[DFT-r2SCAN] Ru-1212 (Ru-1212) in P4/mmm: distance between the nearest ruthenium and oxygen atoms = 1.92 angstrom, distance between the nearest copper and oxygen atoms = 1.93 angstrom, distance between the nearest gadolinium and oxygen atoms = 2.43 angstrom, distance between the nearest strontium and oxygen atoms = 2.74 angstrom
[DFT-r2SCAN] ZrVAs in I4/mmm: distance between the nearest vanadium and arsenic atoms = 2.61 angstrom, distance between the nearest zirconium and arsenic atoms = 2.75 angstrom
[DFT-r2SCAN] MnRuRhSi in F-43m: distance between the nearest manganese and rhodium atoms = 2.56 angstrom, distance between the nearest manganese and ruthenium atoms = 2.56 angstrom, distance between the nearest ruthenium and silicon atoms = 2.56 angstrom
[DFT-r2SCAN] YMg3Zn8 in R3m: d_NN(Zn–Zn) = 2.57 angstrom, distance between the nearest magnesium and zinc atoms = 2.99 angstrom, distance between the nearest yttrium and zinc atoms = 3.06 angstrom
[r2SCAN+rVV10] EuY2Te4 in P2/m: distance between the nearest yttrium and tellurium atoms = 3.03 angstrom, distance between the nearest europium and tellurium atoms = 3.19 angstrom
[DFT-r2SCAN] Ti3AuAl2 in Cmmm: distance between the nearest gold and aluminum atoms = 2.74 angstrom, d_NN(Ti–Ti) = 2.74 angstrom
[r2SCAN+rVV10] BaMn4Se8 in R-3m: distance between the nearest manganese and selenium atoms = 2.52 angstrom, distance between the nearest barium and selenium atoms = 3.23 angstrom
[DFT-r2SCAN] CuAuIn2 in Amm2: distance between the nearest copper and gold atoms = 2.64 angstrom, distance between the nearest copper and indium atoms = 2.67 angstrom, distance between the nearest gold and indium atoms = 2.84 angstrom
[DFT-r2SCAN] NaYb(CO3)2 in Pmc2_1: distance between the nearest carbon and oxygen atoms = 1.27 angstrom, distance between the nearest sodium and oxygen atoms = 2.23 angstrom, distance between the nearest ytterbium and oxygen atoms = 2.30 angstrom
[DFT-r2SCAN] VWMo2 in P4/mmm: distance between the nearest vanadium and molybdenum atoms = 2.70 angstrom, distance between the nearest tungsten and molybdenum atoms = 2.70 angstrom
[DFT-r2SCAN] LaMg2In2 in P4/nmm: distance between the nearest magnesium and indium atoms = 2.70 angstrom, distance between the nearest lanthanum and magnesium atoms = 3.54 angstrom
[DFT-r2SCAN] Ba3Pd3In8 in Immm: distance between the nearest palladium and indium atoms = 2.73 angstrom, distance between the nearest barium and palladium atoms = 3.29 angstrom, distance between the nearest barium and indium atoms = 3.52 angstrom
[r2SCAN+rVV10] C36H30Ge2O2 in P-1: distance between the nearest hydrogen and carbon atoms = 1.08 angstrom, d_NN(C–C) = 1.39 angstrom, d_NN(O–O) = 1.48 angstrom, distance between the nearest germanium and oxygen atoms = 1.81 angstrom
[r2SCAN+rVV10] BaLa2S4 in I-42d: distance between the nearest lanthanum and sulfur atoms = 2.91 angstrom, distance between the nearest barium and sulfur atoms = 3.09 angstrom
[DFT-r2SCAN] ZrCo2 in P63/mmc: d_NN(Co–Co) = 2.43 angstrom, distance between the nearest zirconium and cobalt atoms = 2.87 angstrom
[r2SCAN+rVV10] Fr5TlBr6 in C2/m: distance between the nearest thallium and bromine atoms = 3.40 angstrom, distance between the nearest francium and bromine atoms = 3.62 angstrom
[r2SCAN+rVV10] Ba3SrBr8 in I4/mmm: distance between the nearest strontium and bromine atoms = 3.22 angstrom, distance between the nearest barium and bromine atoms = 3.31 angstrom
[DFT-r2SCAN] Cu6TiNbS8 in P-4m2: distance between the nearest titanium and sulfur atoms = 2.26 angstrom, distance between the nearest niobium and sulfur atoms = 2.30 angstrom, distance between the nearest copper and sulfur atoms = 2.33 angstrom
[r2SCAN+rVV10] Cs2SrNb6Cl18 in R-3: distance between the nearest niobium and chlorine atoms = 2.46 angstrom, distance between the nearest strontium and chlorine atoms = 2.88 angstrom, distance between the nearest cesium and chlorine atoms = 3.46 angstrom
[DFT-r2SCAN] PbSeO3 in P21/c: distance between the nearest selenium and oxygen atoms = 1.69 angstrom, distance between the nearest lead and oxygen atoms = 2.38 angstrom
[DFT-r2SCAN] Ba6PdPt2Ag in R3: distance between the nearest barium and platinum atoms = 3.16 angstrom, distance between the nearest barium and palladium atoms = 3.18 angstrom, distance between the nearest barium and silver atoms = 3.36 angstrom
[DFT-r2SCAN] CsAcPtO3 in C2/m: distance between the nearest platinum and oxygen atoms = 2.04 angstrom, distance between the nearest actinium and oxygen atoms = 2.51 angstrom, distance between the nearest cesium and oxygen atoms = 3.02 angstrom
[r2SCAN+rVV10] LaSc3Te6 in P2_1/m: distance between the nearest scandium and tellurium atoms = 2.85 angstrom, distance between the nearest lanthanum and tellurium atoms = 3.25 angstrom
[r2SCAN+rVV10] SrInBr2Cl in P2_1/m: distance between the nearest strontium and chlorine atoms = 2.92 angstrom, distance between the nearest strontium and bromine atoms = 3.06 angstrom, distance between the nearest indium and bromine atoms = 3.08 angstrom
[r2SCAN+U] Ba2LaFeO6 in Fm-3m: distance between the nearest iron and oxygen atoms = 1.88 angstrom, distance between the nearest lanthanum and oxygen atoms = 2.33 angstrom, distance between the nearest barium and oxygen atoms = 2.98 angstrom
[r2SCAN+rVV10] K2Ba2US6 in C2/m: distance between the nearest uranium and sulfur atoms = 2.55 angstrom, distance between the nearest barium and sulfur atoms = 3.09 angstrom, distance between the nearest potassium and sulfur atoms = 3.16 angstrom
[DFT-r2SCAN] Ca2CoRu3B4 in P-4m2: distance between the nearest cobalt and boron atoms = 2.04 angstrom, distance between the nearest ruthenium and boron atoms = 2.04 angstrom, distance between the nearest calcium and boron atoms = 3.03 angstrom
[r2SCAN+U] Bi2CoSbO8 in Cmmm: distance between the nearest cobalt and oxygen atoms = 2.00 angstrom, distance between the nearest antimony and oxygen atoms = 2.00 angstrom, distance between the nearest bismuth and oxygen atoms = 2.15 angstrom
[r2SCAN+rVV10] Ca4Te3Br2 in C2/m: distance between the nearest calcium and bromine atoms = 2.93 angstrom, distance between the nearest calcium and tellurium atoms = 3.08 angstrom
[DFT-r2SCAN] Y6AsP3S2 in C2/m: distance between the nearest yttrium and phosphorus atoms = 2.79 angstrom, distance between the nearest yttrium and sulfur atoms = 2.84 angstrom, distance between the nearest yttrium and arsenic atoms = 2.85 angstrom
[DFT-r2SCAN] La2ScSn2 in P4/mbm: d_NN(Sn–Sn) = 2.98 angstrom, distance between the nearest scandium and tin atoms = 3.12 angstrom, distance between the nearest lanthanum and tin atoms = 3.25 angstrom
[DFT-r2SCAN] FeNi5As in P4/mmm: distance between the nearest nickel and arsenic atoms = 2.34 angstrom, distance between the nearest iron and nickel atoms = 2.48 angstrom, d_NN(Ni–Ni) = 2.48 angstrom